With B2GP-PLYP-D3(BJ)//ωB97X-D3(BJ), we obtain for the gas-phase dissociative ionization e⁻ + MoMe(CO)3 → Mo(CO)3 + CH3⁺ + 2 e⁻ (remark: not checked against measurements) a thermochemical threshold energy at 0 K of 11.30 eV.
With B2GP-PLYP-D3(BJ)//ωB97X-D3(BJ), we obtain for the gas-phase dissociative electron attachment e⁻ + Hf(NMe2)3(OiPr) → Hf(NMe2)3⁻ + OiPr (remark: not checked against measurements) a thermochemical threshold energy at 0 K of 5.28 eV.